Computed values

At the HSE06 level, an interstitial O2 molecule in amorphous In-Ga-Zn oxide (In:Ga:Zn = 3:1:2) (mean over sites beside voids, Fermi level at the conduction band minimum, against O2 gas) (remark: a learned potential made the glass; not checked against measurements, and a related check on crystals missed; without dispersion) shows a formation energy (charge 0) of 1.30 eV, a formation energy (charge -1) of 0.68 eV and a formation energy (charge -2) of 0.38 eV.
According to rev-vdW-DF2, surface-bound Ru(c-CCHCHCHCHCH) on Ru (0001) (remark: this method missed its lab check) has a formation energy (against Ru(s), CH4(g) and H2(g)) of 6.07 eV.
According to r2SCAN, N-vacancy defect near the interface between Si$_{3}$N$_{4}$ and Si(111) (4.2 Å into the amorphous Si3N4 from interface 2, at a site bonded to 3 Si, Fermi level at the VBM of Si, against N2 molecules) (remark: one site in one model; includes a wider rearrangement of the stack; not checked against measurements) has a formation energy (charge +1) of 2.18 eV.
According to rev-vdW-DF2, Ni(Me-amd) adsorbed on Al/Ni-terminated NiAl(110) precovered with 5.3 Al(CH3) per nm² (0.94 nm² cell, Me-amd: N,N'-dimethylacetamidinate) (remark: this method missed its lab check on clean surfaces; an adsorbed state may be short-lived) has a formation energy (against Ni(s), CH4(g), NH3(g) and H2(g)) of 4.24 eV and a change in adsorption energy from the clean surface (positive if weaker) of 0.33 eV.